Calculated properties

crystal	space group	system	theory	result
ordered TiNbSi1.25Ge0.75	Pm	Sb_Si (site 3 of 5), 1 of 10 replaced	r2SCAN	density of states N(E) averaged over approximately E_F ± 0.4 eV 0.504 states/eV per atom
HfZrV4	F-43m	-	r2SCAN	density of states N(E) averaged over approximately E_F ± 0.4 eV 2.018 states/eV per atom
CoPdAu2In	P3m1	Co_Au^{0} (8-fold site), calculated in a cell of 30 atoms	HSE06	density of states N(E) averaged over approximately E_F ± 0.4 eV 0.371 states/eV per atom; electron spin polarization in an energy window around E_F -0.64 %; net spin magnetisation per cell 2.194 μB; maximum spin magnetic moment on a single atom 2.172 μB
L12 titanium trialuminide	Pm-3m	Si_Al, 1 of 48 replaced	TM	density of states N(E) averaged over approximately E_F ± 0.4 eV 0.539 states/eV per atom
Hf3Ta2Se10	C2/m	-	optB88-vdW	density of states N(E) averaged over approximately E_F ± 0.4 eV 0.308 states/eV per atom
Pd7ZnAs2Te2	C2/m	In_Pd (6-fold site), 1 of 28 replaced	PBEsol	density of states N(E) averaged over approximately E_F ± 0.4 eV 0.428 states/eV per atom
SrV3O8	C2/m	-	SOGGA	density of states N(E) averaged over approximately E_F ± 0.4 eV 0.312 states/eV per atom; electron spin polarization in an energy window around E_F 85.71 %; maximum spin magnetic moment on a single atom 0.840 μB
SrMg11Pt	P-1	-	TM	density of states N(E) averaged over approximately E_F ± 0.4 eV 0.497 states/eV per atom